Computed values

We ran HSE06 ΔSCF on r2SCAN+rVV10 geometries on an N atom (in C8H24N4Ta; bonded to 2 C and Ta; N-C 1.46 Å, N-Ta 1.99 Å) of the adsorbed product of the step Ta(NMe2)5 → Ta(NMe2)4* + NMe2* on clean (-111)-oriented monoclinic HfO2 surface (adsorbate coverage of 0.76 per nm²) (remark: its lab check passed, but had no case like this; the product may have lower forms) and found that its EB(N 1s) (adsorbate-free surface E_vac = 0, calibrated to one experimental line) is 403.85 eV. When an N atom (in C9H17N2O3Ti; bonded to 2 C and Ti; one of 2 alike) of the adsorbed product of the step O-Ti(C5H5)(NMe2)2* + O3 → O-Ti(NMe2)2(C5H5O3)* (earlier: TiCp(NMe2)3 binds at O-H and loses NMe2 as HNMe2) on α-cristobalite SiO2(101) with 4.9 single silanols per nm² (coverage 0.61 per nm²) is calculated with HSE06 ΔSCF on r2SCAN+rVV10 geometries (remark: its lab check passed, but had no case like this; the product may have lower forms), the EB(N 1s) (adsorbate-free surface E_vac = 0, calibrated to one experimental line) is 403.80 eV. When a surface N atom (bonded to 2 Si, and to Si of the adsorbate; 0.2 Å below the adsorbate-free surface's top heavy atom) beside the adsorbed product of the step SiCl3* → SiCl2* + Cl* (earlier: Si2Cl6 dissociates at its bond to SiCl3; SiCl3 = trichlorosilyl) on bare β-Si3N4 (0001) surface (adsorbate coverage of 0.67 per nm²) is calculated with HSE06 ΔSCF on r2SCAN+rVV10 geometries (remark: its lab check passed, but had no case like this; the surface is metastable, as it has a lower form; the product may have lower forms), the EB(N 1s) (adsorbate-free surface E_vac = 0, calibrated to one experimental line) is 403.59 eV and the N 1s BE shift from the substrate signal is 0.93 eV. When an N atom (bonded to 2 C and Hf; one of 2 alike) of intact adsorbed Hf(NMe2)4 on AlN(0001) with 75% F coverage relative to the top-layer Al sites (adsorbate coverage of 1.00 per nm²) is calculated with HSE06 ΔSCF on r2SCAN+rVV10 geometries (remark: its lab check passed, but had no case like this; the slab has an unscreened polarization field; partly dissociated, with a bond stretched by over 18%; the slab's own field lowers the top's lines by roughly 0.55 eV against the substrate's; a bond of the surface opens), the EB(N 1s) (adsorbate-free surface E_vac = 0, calibrated to one experimental line) is 403.51 eV and the N 1s BE shift from the substrate signal is 0.03 eV.